Calculated properties

Crystal	Space group	Case	Theory	Remark	Result
monoclinic O₂Zr	#14	S on the O site, O site in a shell of 3 Zr, mean radius 2.09 Å, charge states +4 and +3 with net moments of 0 μB and 1 μB respectively	DD-r2SCAN	it has rearranged away from the named sites; one charge is never the lowest (negative U); a lower electronic state was found; the host also self-traps holes; such values missed their lab check	vertical photoionization energy for hole emission from charge state +4 4.41 eV
C	Fd-3m	interstitial As, charge +1, 2 unpaired electrons, no free-carrier scattering, 1e20 defects/cm³	PBEsol (partly with r2SCAN force constants) + T-matrix and Boltzmann transport	the same calculation in r2SCAN missed its lab check on dopants that give free carriers; leaves out scattering by the defect's spin or reorientation; from a small supercell, whose images affect the defect strongly	average defect scattering rate of 4 THz phonons from the force-constant difference alone 1.6 ns⁻¹; average defect scattering rate of 6 THz phonons from the force-constant difference alone 11 ns⁻¹; average defect scattering rate of 8 THz phonons from the force-constant difference alone 120 ns⁻¹; average defect scattering rate of 12 THz phonons from the force-constant difference alone 170 ns⁻¹; average defect scattering rate of 16 THz phonons from the force-constant difference alone 180 ns⁻¹; average defect scattering rate of 24 THz phonons from the force-constant difference alone 130 ns⁻¹
gaseous GeMe3(SiH3)⁺	-	doublet, cation of: trimethyl(silyl)germane	ωB97X-D3(BJ)	-	energy of zero-point vibrations 3.646 eV
single Pd atom on freestanding pristine monolayer 1T-HfS₂	-	-	HSE06+rVV10 on r2SCAN+rVV10 geometries	the same calculation in r2SCAN+rVV10 missed its lab check; may not be converged	relative energy of the permeation transition state (reference: isolated atom) -0.29 eV